DFT results

With BEEF-vdW, we obtain for GaAlB2P4 in #8 (remark: doubtful: it includes the strain energy of another functional's geometry) a formation energy of -0.3 eV per atom.
Calculations on a neutral missing S atom (Va_S) (next to 2 Nb and 1 V) in NbWV2S8 in #25 (24-atom cell, from the pure elements) with vdW-DF-cx (remark: doubtful: it includes the strain energy of another functional's geometry) yield a formation energy of 2.9 eV.
Calculations on the (100) surface plane of Nb5Ni in #65 (9.1 Å film) with r2SCAN yield a density of states within about 0.2 eV of the Fermi level of 1.141 states/eV per atom.
With PBEsol, we obtain for the (001) surface plane of Sr2SiF8 in #12 (4.4 Å film) an electron affinity of 1.5 eV.
With revTPSS, we obtain for a neutral Mg vacancy in FrLiMgTe2 in I-4m2 (25-atom cell, from the pure elements) (remark: doubtful: it includes the strain energy of another functional's geometry) a formation energy of 4.0 eV.
Calculations on an ultrathin sheet of YFBr2 in #194 (1 layer) with HSE06+D3 yield a calculated band gap of 5.2 eV.
Calculations on the (001) surface of Mn6Co5Ni in Immm (12.0 Å film) with r²SCAN+rVV10 yield a surface energy of 2.8 J/m².
With PBEsol, we obtain for a neutral missing Ag atom (VAg) (next to 5 Ag and 4 Ga) in SrAg3Ga2 in #2 (24-atom cell) a density of states within about 0.4 eV of the Fermi level of 0.440 states/eV per atom.
Calculations on a neutral Ge vacancy (site 4 of 5) in SnGe5 in P63mc (48-atom cell, Ge-rich) with MACE-MPA-0 (machine-learned potential) yield a formation energy of 0.8 eV.
Calculations on SrAu2AgAl2 in P-3m1 with PBEsol yield a bulk modulus of 75 GPa.
Calculations on In2Al in C2/c with r²SCAN+D3(BJ)-ATM+SOC yield a formation energy of 0.1 eV per atom.
With HSE06, we obtain for BaTeO4 (barium tellurate) in #14 a calculated smallest direct gap of 4.332 eV.
Calculations on the (010) surface plane of TaNb3Mo in #2 (10.3 Å film) with r2SCAN yield a mean distance to the nearest neighbour of 2.711 Å, a distance between the film's outermost nuclei of 8.868 Å and a shortest distance between two atoms of 2.582 Å.
With PBEsol, we obtain for the (110) surface of PbCO2Cl in C2/m (8.3 Å film) a surface energy of 0.2 J/m².
Calculations on the (010) surface plane of La3NPSb in #11 (12.9 Å film) with AM05 yield an ionization energy of 2.6 eV.
With PBEsol+U, we obtain for a neutral O interstitial defect (O_i) in TaW3MoN5 in #156 (40-atom cell) a density of states within about 0.4 eV of the Fermi level of 0.436 states/eV per atom.
Calculations on a neutral missing N atom (VN) in La2RhNiB2N2 in #115 (32-atom cell) with r2SCAN yield a mean outward shift of the defect site's first shell of neighbours of 0.271 Å and a largest shift of a host atom of 0.271 Å.
Calculations on SrCa3Ge2O8 in Amm2 with r2SCAN yield an energy of mixing from Ca2GeO4 and Sr2GeO4 in the I4/mmm structure of 9.898 meV/atom.
Calculations on the (110) surface plane of cubic Rb3Bi (6.3 Å film) with PBEsol (remark: doubtful: the gap is so narrow that the bands may be crossed or inverted) yield a calculated band gap of 0.0 eV.
Calculations on Ti2FeCoSb2 in #160 with PET-OMat-S (machine-learned potential) yield a volume of 17 Å³ per atom.
With r2SCAN, we obtain for a N dopant on a C site (NC) (9-fold site) in TiCrC in #189 (1 in 9) a density of states within about 0.4 eV of the Fermi level of 0.434 states/eV per atom, a spin polarisation near the Fermi level of -62.52 %, a net spin moment of the cell of 10.71 μB and a largest spin moment on one atom of 1.509 μB.
Calculations on Cs2LuAgCl6 in #225 with DD-r²SCANH yield a calculated widest gap near the Fermi level of 7.239 eV and a calculated gap between filled and empty levels of 7.239 eV.
With HSE06, we obtain for the (100) surface plane of Pb5S3SeTe in #44 (8.5 Å film) (remark: doubtful: it includes the strain energy of another functional's geometry) a surface energy of 0.2 J/m².
With PBEsol, we obtain for a neutral missing Hf atom (VHf) (site 1 of 2) in ordered Hf1.5Ti0.5N in #38 (24-atom cell, from the pure elements) a formation energy of 3.8 eV.
With HSE06, we obtain for a neutral missing B atom (VB) in MnCo3B2 in #42 (36-atom cell) a density of states within about 0.4 eV of the Fermi level of 0.251 states/eV per atom, a spin polarisation near the Fermi level of -16.05 %, a net spin moment of the cell of 44.89 μB and a largest spin moment on one atom of 3.412 μB.
With SCAN, we obtain for HfTiSiGeO8 in #44 a formation energy of -2.9 eV per atom.
With PBEsol+D3(BJ), we obtain for SrCaCd2P3 in #8 (remark: doubtful: it includes the strain energy of another functional's geometry) a formation energy of -0.8 eV per atom.
With HSE06, we obtain for a neutral Ca self-interstitial (Ca_i) in Ca3Mg3In8 in #12 (28-atom cell, from the pure elements) (remark: doubtful: it includes the strain energy of another functional's geometry) a formation energy of 1.9 eV.
Calculations on Ga substituting for Al in Zr3RhCu2Al3 in P-62m (11.1% Ga) with PBEsol yield a density of states within about 0.4 eV of the Fermi level of 0.777 states/eV per atom.
Calculations on a Mo dopant on a Hf site (MoHf) (3-fold site) in Hf3C2Si in #194 (1 in 18) with MS0 (remark: doubtful: it includes the strain energy of another functional's geometry) yield a substitution energy of 1.7 eV.
Calculations on the (100) surface plane of K2NiF4-type dibarium stannate (4.2 Å film) with HSE06 yield an ionization energy of 5.0 eV.
With PBEsol, we obtain for Pb2Sn2S3Te in #2 (remark: doubtful: it relaxed to a cell whose proportions differ from the given one's by over 8%) a lowest optical phonon at the zone centre (negative if imaginary) of -37.51 cm⁻¹.